Computed values

r²SCAN run on ThCr2Si2C [P4/mmm, tetragonal], (102) slab, slab: large finished: meta-GGA (r2SCAN) adsorption energy for *S = -2.30 eV